DFT (r2SCAN) run on LaCuAu3 (Cmcm) finished: ε_2 at 3 eV excluding the intraband (Drude) term = 11, ε_2 at 5 eV excluding the intraband (Drude) term = 6.9